Within HSE06-D3(BJ)//r²SCAN+rVV10 with a ωB97M-V cluster correction, the etch step (*O)2SiCl2 + HCl(g) + H2O(g) → (*O)SiCl3 + *OH + H2O(g) (HCl breaking the Si-O back bond, with H2O as the proton's relay; once the site has reacted with 1 HCl) on noncrystalline SiO₂ surface with 4.1 OH per 100 Å² (reacting Si: initial d(Si-O) = 1.60, 1.61 Å, d(Si-Cl) = 2.02, 2.04 Å, 1.61 Å bond broken, 1.45 nm² supercell) (remark: not checked against measurements; a proton is already shared or passed in the adsorbed state; one patch of a glass that a learned potential made; one site of one small amorphous model; the surface is metastable, as it has a lower form) is found to have a simultaneous adsorption energy of both reactant molecules (below zero when bound) of -1.08 eV.